| Crystal | Space group | Theory | Atomic volume [Å³/atom] |
|---|---|---|---|
| PbZn2O4 | Cmmm, #65 | r²SCAN+U | 12.3 |
| hexagonal SrNiO3 | P63/mmc | r²SCAN+U | 11.9 |
| Cu3Sc2AlO6 | P-3m1, #164 | r²SCAN | 11.8 |
| Mo2Ga3 | P4/mbm, #127 | r²SCAN | 15.1 |
| CaCdIn(OH)S3 | P3m1 | HSE06+D3 | 19.0 |
| Zr2Mn3Si | P63/mmc, #194 | r²SCAN | 16.2 |
| NbB3O6 | Pm | r²SCAN | 12.7 |
| Cs2Sc5MgIr8Ge2 | I4/mmm, #139 | r²SCAN+rVV10 | 19.8 |
| Mg6TiO8 | Cmcm, #63 | r²SCAN | 9.9 |
| Ca7BiCu16O32 | P-4 | r²SCAN+U | 11.0 |
| Be4N2S | Fd-3m | r²SCAN+rVV10 | 8.5 |
| AgZn6AlTe2S6 | Cm, #8 | r²SCAN | 22.0 |
| Th2V2O9 | Cmce, #64 | r²SCAN+U | 18.2 |
| ScHf2NbGe8 | Imm2, #44 | r²SCAN | 17.6 |
| MgMo9Zn7Al18Ge | P1, #1 | r²SCAN | 14.8 |
| ZrNF | P21/c, #14 | r²SCAN+rVV10 | 12.6 |
| Mg2Hf3Zr2O12 | P-1, #2 | r²SCAN | 11.6 |
| Tl2LaSb4O12Cl | R-3, #148 | r²SCAN+rVV10 | 16.4 |
| Y4Cu2Te3 | P-3m1, #164 | r²SCAN | 25.9 |
| Cs2Hf8NiBe7HgTe8 | P1 | r²SCAN+rVV10 | 23.3 |
| NiRu3Pt3 | Pnma | r²SCAN | 14.0 |
| Na5AuO3 | Ibam, #72 | r²SCAN | 14.6 |
| Mg24PN15 | C2, #5 | r²SCANh | 12.7 |
| Sr7ZnMn16F48 | P3, #143 | HSE | 15.0 |